DFT results

Task: estimate the r²SCAN result for the (11-24) surface of hexagonal YZnAl in P63/mmc, No. 194.
Answer: workfunction 3.66 eV

Task: estimate the r²SCAN result for the (010) surface of orthorhombic MgB in Cmcm, No. 63.
Answer: workfunction 3.73 eV

Q: What does r²SCAN give for the (001) surface of orthorhombic Ba2PdCu in Pmmn, No. 59?
A: The workfunction is 1.96 eV.

Task: estimate the r²SCAN result for the (11-20) surface of Ba5Zn5In in P-6m2.
Answer: workfunction 2.81 eV

Task: estimate the r²SCAN result for the (100) surface of β-TiCu3.
Answer: workfunction 4.63 eV

Q: What does r²SCAN give for the (010) surface of orthorhombic Y5Co2Te2 in Cmcm, No. 63?
A: The workfunction is 2.64 eV.

Task: estimate the r²SCAN result for the (310) surface of orthorhombic WIr2 in Cmcm, No. 63.
Answer: workfunction 4.92 eV

Q: What does r²SCAN give for the (010) surface of orthorhombic Y6Ag5Tl in Cmmm, No. 65?
A: The workfunction is 3.39 eV.

Q: What does r2SCAN+rVV10 give for the (10-14) surface of rhombohedral Mg2Ni3P in R-3m, No. 166 (NM calculation)?
A: The workfunction is 4.23 eV.

Q: What does r²SCAN give for the (100) surface of monoclinic Ta6NbW3 in P21/m, No. 11?
A: The workfunction is 3.55 eV.

Task: estimate the r2SCAN+rVV10 result for the (10-10) surface of hexagonal ScTe in P63/mmc, No. 194.
Answer: workfunction 3.54 eV

Task: estimate the r²SCAN result for the (041) surface of orthorhombic Fe2Co5Si in Pbam, No. 55.
Answer: workfunction 4.89 eV